* CdHg2S3 in Cmc2_1, (100) face, film 12.4 angstroms in thickness: hybrid DFT (HSE06) surface energy 0.18 J/m2
* PtAuAg2 in R-3m, (11-20) surface, 7.0 Å film: DFT-PBEsol surface energy 1.46 J/m2